Computed values

We ran HSE06 with spin-orbit coupling on InCuGe₂As₄ [I4̄] and found that its Eg,dir − Eg (HSE06+SOC) is 0.00 eV and its decrease in the HSE06 bandgap on including SOC is 0.08 eV.

When nickel rhodium selenide (NiRhSe₄) [P2₁/c] (double counting: fixed, bands: r2scan, kelvin: 600) is calculated with r2SCAN+DMFT at 600 K with a fixed double counting, the magnetic-ion character at the poorer band edge in DMFT, set to 0 if gapless or if a wide band determines the gap is 0.00 %.